Calculated properties

1. interstitial F at the coincidence interface of Al3Sc(111) with O-terminated α-quartz SiO2(0001), one solute atom per 0.87 nm², with SiO2 strained 1.7% and 1.7% to fit a 3:4 surface-cell match at 30° rotation: RPBE (remark: the same calculation in r2SCAN missed its lab check; an idealized interface, with no sites tried inside the SiO2; the partner has distorted; a lower structure may exist; the conductor would break within itself first; the fracture surfaces are metastable; the bare oxygen-rich face may have a lower form) Rice-Wang change in work of separation per solute atom, solute on the Al3Sc fracture surface (negative if embrittling) 0.13 eV
2. S substituting for Si at the (101) twin boundary in C54 TiSi2, one solute atom per 0.80 nm², with a the shortest axis and c the longest: r2SCAN (remark: not checked against measurements; the host has moments that may be an artifact) change in ideal work of separation per segregant atom, Rice-Wang thermodynamic model, segregant at its most favourable site on either fracture surface (negative if embrittling) -2.27 eV, Δ(2γ_int), solute at its most stable site on either fracture surface -0.45 J/m2, energy to transfer the solute from a substitutional site in bulk TiSi2 to its most stable site on either fracture surface -2.10 eV
3. phosphorus at the coincidence-lattice interface of iridium (111) with the titanium-terminated (111) face of TiN, one solute atom per 1.02 nm², with TiN strained 0.8% and 0.8% to fit a 16:13 surface-cell match at 13.9° rotation: r2SCAN (remark: this method missed its lab check; an idealized interface, with no sites tried inside the TiN; the conductor would break within itself first) Rice-Wang change in work of separation per solute atom, solute on the Ir fracture surface (negative if embrittling) -2.51 eV, W_sep(segregated) − W_sep(clean), solute on the Ir free surface -0.39 J/m2
4. S segregant at the Ti-terminated Ru(0001)/TiN(111) coincidence interface, one solute atom per 1.01 nm², with TiN strained 0.3% and 0.3% to fit a 16:13 surface-cell match at 13.9° rotation: PBEsol (remark: the same calculation in r2SCAN missed its lab check; an idealized interface, with no sites tried inside the TiN; the conductor would break within itself first) Rice-Wang change in work of separation per solute atom, solute on the TiN fracture surface (negative if embrittling) -3.44 eV
5. manganese at the coincidence-lattice interface of iridium (111) with the (0001) face of β-phase Si3N4, one solute atom per 1.60 nm², with Si3N4 strained 3.2% and 3.2% to fit a 25:3 surface-cell match at 30° rotation: PBEsol (remark: the same calculation in r2SCAN missed its lab check; an idealized interface, with no sites tried inside the Si3N4) Rice-Wang change in work of separation per solute atom, solute on the Ir fracture surface (negative if embrittling) -0.03 eV
6. Ta at the Mo(110)/Si-terminated 3C-SiC(111) coincidence interface, one solute atom per 0.84 nm², with SiC strained 2.3% and 0.2% to fit a 6:5 surface-cell match at 19.5° rotation: r2SCAN (remark: this method missed its lab check; an idealized interface, with no sites tried inside the SiC) Rice-Wang change in work of separation per solute atom, solute on the Mo fracture surface (negative if embrittling) 0.12 eV, W_sep(segregated) − W_sep(clean), solute on the Mo free surface 0.02 J/m2
7. H interstitial at the coincidence-site-lattice interface between B20 CoSi(001) and Ti-terminated TiN(111), one solute atom per 1.15 nm², with TiN strained 1.5% and -2.4% to fit a 6:15 surface-cell match at 0° rotation: RPBE (remark: the same calculation in r2SCAN missed its lab check; an idealized interface, with no sites tried inside the TiN; the interface was relaxed in a higher electronic state; the conductor would break within itself first) Rice-Wang change in work of separation per solute atom, solute on the TiN fracture surface (negative if embrittling) -1.10 eV
8. H at the Σ13 (31-40)[0001] STGB in hcp Ru, 1 solute atom per 0.83 nm²: PBEsol (remark: only its sign in r2SCAN was checked against measurements) change in ideal work of separation per segregant atom, Rice-Wang thermodynamic model, segregant at its most favourable site on either fracture surface (negative if embrittling) -0.69 eV
9. Si-site S at the Σ11 symmetric tilt grain boundary with (113) boundary plane and [1-10] tilt axis in fluorite CoSi2, 1 solute atom per 0.94 nm²: RPBE (remark: not checked against measurements; the fracture surfaces are metastable) Δ(2γ_int) per solute atom in the Rice-Wang model, solute in the as-cleaved position (negative = embrittling) -1.46 eV
10. RuAl (CsCl prototype), Σ3 (111)[1-10] symmetric tilt grain boundary, Mn on Al site, 1 solute atom per 0.62 nm²: PBEsol (remark: not checked against measurements; the fracture surfaces are metastable) change in ideal work of separation per segregant atom, Rice-Wang thermodynamic model, segregant at its most favourable site on either fracture surface (negative if embrittling) -0.05 eV
11. Mo at the Σ11 (113)[1-10] symmetric tilt grain boundary in fcc Rh, one solute atom per 0.84 nm²: RPBE (remark: only its sign in r2SCAN was checked against measurements) Δ(2γ_int) per solute atom in the Rice-Wang model, solute in the as-cleaved position (negative = embrittling) 0.14 eV
12. P substituting for Si at the (114)[1-10] symmetric tilt grain boundary in C11b MoSi2, one solute atom per 0.81 nm²: r2SCAN (remark: not checked against measurements; the host has moments that may be an artifact; the fracture surfaces are metastable) Δ(2γ_int) per solute atom in the Rice-Wang model, solute in the as-cleaved position (negative = embrittling) -0.33 eV, ΔW_sep (solute at its as-cleaved surface site) -0.07 J/m2, free-surface segregation energy ΔE_seg^FS in MoSi2, relative to the solute on a substitutional bulk site, with the solute where cleavage leaves it (negative = segregation favored) -0.77 eV
13. NiAl (CsCl prototype), Σ3 (111)[1-10] symmetric tilt grain boundary, Mo on Al site, 1 solute atom per 0.57 nm²: RPBE (remark: not checked against measurements) Δ(2γ_int) per solute atom in the Rice-Wang model, solute in the as-cleaved position (negative = embrittling) 1.11 eV
14. In at the Σ9 (221)[1-10] symmetric tilt grain boundary in fcc Cu, one solute atom per 0.77 nm²: PBEsol (remark: only its sign in r2SCAN was checked against measurements) change in ideal work of separation per segregant atom, Rice-Wang thermodynamic model, segregant at its most favourable site on either fracture surface (negative if embrittling) -0.90 eV
15. interstitial F at the Σ5 symmetric tilt grain boundary (210)[001] in NiSi2 with the fluorite (CaF2) structure, 1 solute atom per 1.30 nm²: r2SCAN (remark: not checked against measurements; the cut leaves faces that lie above the crystal's plain ones) change in ideal work of separation per segregant atom, Rice-Wang thermodynamic model, segregant at its most favourable site on either fracture surface (negative if embrittling) -2.02 eV, Δ(2γ_int), solute at its most stable site on either fracture surface -0.25 J/m2, surface segregation energy from an interstitial site in bulk NiSi2, solute at its most stable site on either fracture surface (negative if bound) -4.15 eV
16. Cd solute atom at the [001] symmetric tilt Σ5 (210) grain boundary in face-centred cubic Al, 1 solute atom per 0.89 nm²: r2SCAN (remark: only its sign was checked against measurements) change in ideal work of separation per segregant atom, Rice-Wang thermodynamic model, segregant at its most favourable site on either fracture surface (negative if embrittling) -0.33 eV, Δ(2γ_int), solute at its most stable site on either fracture surface -0.06 J/m2
17. interfacial Ti in the Ru(0001)/bcc-Ta(110) coincidence-lattice supercell, one solute per 0.76 nm² of interface, lattice-matched at 6:5 surface cells with a 19.5° twist, mismatch strain of 0.2% and -1.8% taken up by Ta: PBEsol (remark: the same calculation in r2SCAN missed its lab check; an idealized interface, with no sites tried inside the Ta; the conductor would break within itself first) Rice-Wang change in work of separation per solute atom, solute on the Ru fracture surface (negative if embrittling) -0.20 eV
18. Cl at the coincidence interface of Cu(111) with Al-terminated wurtzite AlN(0001), one solute atom per 0.72 nm², matched at 13:9 surface cells, rotated by 13.9°, AlN strained by -2.2% and -2.2%: r2SCAN (remark: this method missed its lab check; an idealized interface, with no sites tried inside the AlN; the conductor would break within itself first; includes a transfer of charge that parted faces wouldn't have) Rice-Wang change in work of separation per solute atom, solute on the AlN fracture surface (negative if embrittling) -3.46 eV, change in ideal work of separation per unit area on solute segregation, solute remaining on the AlN surface -0.77 J/m2
19. tetragonal WSi2(110)/TiN(111) CSL heterointerface (Ti-terminated TiN) with interstitial B, one solute atom per 0.71 nm², with TiN strained 1.2% and 0.4% to fit a 4:9 surface-cell match at 0.2° rotation: r2SCAN (remark: this method missed its lab check; an idealized interface, with no sites tried inside the TiN; the conductor would break within itself first) Rice-Wang change in work of separation per solute atom, solute on the WSi2 fracture surface (negative if embrittling) -0.28 eV, change in ideal work of separation per unit area on solute segregation, solute remaining on the WSi2 surface -0.06 J/m2
20. Al substituting for Ti at the coincidence interface of C54 TiSi2(001) with Ru(0001), interfacial solute concentration 1 atom per 0.79 nm², surface meshes matched 1:3, azimuthal rotation 29.9°, epitaxial strains in Ru of 2% and 1.4%, Miller indices for a < b < c: RPBE (remark: the same calculation in r2SCAN missed its lab check; an idealized interface, with no sites tried inside the Ru; the conductor would break within itself first) Rice-Wang change in work of separation per solute atom, solute on the TiSi2 fracture surface (negative if embrittling) -0.27 eV
21. interstitial F at the coincidence interface of Al3Sc(111) with Ta-terminated WC-type TaN(0001), one solute atom per 0.87 nm², matched at 1:4 surface cells, rotated by 0°, TaN strained by -1.6% and -1.6%: RPBE (remark: the same calculation in r2SCAN missed its lab check; an idealized interface, with no sites tried inside the TaN; the conductor would break within itself first) Rice-Wang change in work of separation per solute atom, solute on the Al3Sc fracture surface (negative if embrittling) -2.24 eV
22. interstitial H at the coincidence interface of NiAl(110) with O-terminated α-quartz SiO2(0001), one solute atom per 1.74 nm², with SiO2 strained 2.9% and 0.8% to fit a 15:8 surface-cell match at 30° rotation: RPBE (remark: the same calculation in r2SCAN missed its lab check; an idealized interface, with no sites tried inside the SiO2; the partner has distorted; the conductor would break within itself first; the fracture surfaces are metastable; the bare oxygen-rich face may have a lower form) Rice-Wang change in work of separation per solute atom, solute on the NiAl fracture surface (negative if embrittling) -0.04 eV
23. Cl substituting for Si at the coincidence interface of C54 TiSi2(001) with Si-terminated 3C-SiC(111), one solute atom per 0.59 nm², matched at 3:7 surface cells, rotated by 10.7°, SiC strained by 1.6% and 1%, with a the shortest axis and c the longest: r2SCAN (remark: this method missed its lab check; an idealized interface, with no sites tried inside the SiC; includes a transfer of charge that parted faces wouldn't have) Rice-Wang change in work of separation per solute atom, solute on the SiC fracture surface (negative if embrittling) -2.08 eV, change in ideal work of separation per unit area on solute segregation, solute remaining on the SiC surface -0.57 J/m2
24. As substituting for Si at the coincidence interface of tetragonal WSi2(110) with Si-terminated 3C-SiC(111), one solute atom per 0.71 nm², matched at 4:9 surface cells, rotated by 0.2°, SiC strained by -1.7% and -2.5%: r2SCAN (remark: this method missed its lab check; an idealized interface, with no sites tried inside the SiC) Rice-Wang change in work of separation per solute atom, solute on the WSi2 fracture surface (negative if embrittling) 0.10 eV, change in ideal work of separation per unit area on solute segregation, solute remaining on the WSi2 surface 0.02 J/m2
25. Mn solute atom at the [1-10]-axis Σ11 symmetric tilt CSL boundary on the (113) plane of fcc Ir, 1 solute atom per 0.86 nm²: r2SCAN (remark: only its sign was checked against measurements) Δ(2γ_int) per solute atom in the Rice-Wang model, solute in the as-cleaved position (negative = embrittling) -0.31 eV, ΔW_sep (solute at its as-cleaved surface site) -0.06 J/m2
26. interstitial F at the coincidence interface of Al3Sc(111) with two sheets of graphene, 1 solute per 0.87 nm², 3:16 surface-cell coincidence, twist 30°, graphene strain 1.8% and 1.8%: rev-vdW-DF2 (remark: the same calculation in r2SCAN missed its lab check; an idealized interface, with no sites tried inside the graphene) Rice-Wang change in work of separation per solute atom, solute on the Al3Sc fracture surface (negative if embrittling) -0.14 eV
27. solute O at the coherent Ir(111)/Ru(0001) heterointerface, one solute per 0.77 nm² of interface, lattice-matched at 1:1 surface cells with a 0° twist, mismatch strain of 0.5% and 0.5% taken up by Ru: RPBE (remark: the same calculation in r2SCAN missed its lab check; an idealized interface, with no sites tried inside the Ru; the conductor would break within itself first) Rice-Wang change in work of separation per solute atom, solute on the Ru fracture surface (negative if embrittling) -4.09 eV
28. O at the Cu(111)/C-terminated 3C-SiC(-1-1-1) coincidence interface, one solute atom per 0.72 nm², with SiC strained -1.4% and -1.4% to fit a 13:9 surface-cell match at 13.9° rotation: PBEsol (remark: the same calculation in r2SCAN missed its lab check; an idealized interface, with no sites tried inside the SiC; includes a transfer of charge that parted faces wouldn't have) Rice-Wang change in work of separation per solute atom, solute on the SiC fracture surface (negative if embrittling) -0.65 eV
29. Mn substituting for Al at the non-ground-state (metastable) Σ5 (310)[001] symmetric tilt boundary in θ-CuAl2, 1 solute atom per 0.91 nm²: PBEsol (remark: not checked against measurements) Δ(2γ_int) per solute atom in the Rice-Wang model, solute in the as-cleaved position (negative = embrittling) 0.53 eV
30. rhenium at the coincidence-lattice interface of copper (111) with the (0001) face of β-phase Si3N4, one solute atom per 0.50 nm², with Si3N4 strained -0.3% and -0.3% to fit a 9:1 surface-cell match at 0° rotation: PBEsol (remark: the same calculation in r2SCAN missed its lab check; an idealized interface, with no sites tried inside the Si3N4; the conductor would break within itself first; the fracture surfaces are metastable; includes a transfer of charge that parted faces wouldn't have) Rice-Wang change in work of separation per solute atom, solute on the Si3N4 fracture surface (negative if embrittling) 0.87 eV
31. W (bcc) sigma-5 (210)[001] symmetric tilt boundary containing Si, 1 solute atom per 0.90 nm²: RPBE (remark: only its sign in r2SCAN was checked against measurements) Δ(2γ_int) per solute atom in the Rice-Wang model, solute in the as-cleaved position (negative = embrittling) -0.42 eV
32. Ta at the coincidence interface of Mo(001) with TiN(001), one solute atom per 0.79 nm², matched at 8:9 surface cells, rotated by 45°, TiN strained by -0.7% and -0.7%: PBEsol (remark: the same calculation in r2SCAN missed its lab check; an idealized interface, with no sites tried inside the TiN) Rice-Wang change in work of separation per solute atom, solute on the Mo fracture surface (negative if embrittling) 0.31 eV